Computed values

- Ru(CH3CH(CH2)CH3)F4* + H* → RuF4* + CH3CH(CH3)CH3* on the Al/Ru-terminated RuAl(110) surface: rev-vdW-DF2 (remark: a much lower path may exist) Ru-C distance in the transition state (breaking bond) 2.25 Å, C-H distance in the transition state (forming bond) 1.71 Å, magnitude of the transition state's imaginary frequency (rigid slab) 457 cm-1, net Bader charge on the adsorbate in the transition state -2.23 e, zero-point correction to the forward barrier -0.01 eV
- reaction Ru(C2H5)Cp(CO)2* → Ru(C2H5)(CO)2* + (Cp)* on Ru(10-11): rev-vdW-DF2 (remark: DFT didn't follow the whole path) Ru-C distance in the transition state (breaking bond) 2.17 Å, magnitude of the transition state's imaginary frequency (rigid slab) 76 cm-1, net Bader charge on the adsorbate in the transition state -1.42 e, zero-point correction to the forward barrier -0.06 eV